{"formula": "monoclinic hafnium oxide", "sg": "P21/c, #14", "case": "(C_{O}–Vac_{O}) defect complex, charge -1, spin 1/2, on the O site with 4 Hf at a mean 2.20 Å and the O site with 3 Hf at a mean 2.08 Å, about C1 symmetry, nucleus: Hf with 7 O at 2.05 to 2.26 Å, 3.37 Å from the atom with the most spin", "xc": "DD-PBE0 on HSE06 geometries", "remark": "hardly checked against measurements for such a metal; the orbital term is left out, and may be large; the isotropic part lacks core polarization", "isotropic component of the ¹⁷⁷Hf hyperfine tensor [MHz]": 19.6, "¹⁷⁷Hf anisotropic hyperfine parameter b (A∥ = a + 2b) [MHz]": 0.45}